{"compound": "Ag2GaSnSe4", "space_group": "I-4", "system": "neutral Ga-on-Sn antisite, 40-atom cell", "method": "r²SCAN", "average outward breathing displacement of the defect's nearest neighbours [Å]": -0.269, "maximum host-atom displacement [Å]": 0.274}
{"compound": "MnFeAl12", "space_group": "Amm2", "system": "neutral Al vacancy (next to 9 Al, 1 Fe and 1 Mn), 28-atom cell", "method": "r²SCAN", "average outward breathing displacement of the defect's nearest neighbours [Å]": -0.066, "maximum host-atom displacement [Å]": 0.197}
{"compound": "Ca2Pt3Zn", "space_group": "R-3m", "system": "neutral Ca vacancy, 24-atom cell", "method": "r²SCAN", "average outward breathing displacement of the defect's nearest neighbours [Å]": -0.044, "maximum host-atom displacement [Å]": 0.616}
{"compound": "Al3Ga2InP6", "space_group": "P3m1", "system": "neutral aluminum-site vacancy (site 3 of 3), 48-atom cell", "method": "r²SCAN", "average outward breathing displacement of the defect's nearest neighbours [Å]": 0.015, "maximum host-atom displacement [Å]": 0.333}